Simulation summary

## Mn5Si3-type Y₅Si₃, single thallium impurity atom
r2SCAN results
heat of solution of thallium on the silicon sublattice: -1.04 eV
enthalpy of solution of Tl substituting for Si at the solubility limit: 0.31 eV
relaxation volume of Tl on the Si site: 11.9 Å³
binding energy between a vacancy and substitutional thallium on the silicon site: 0.06 eV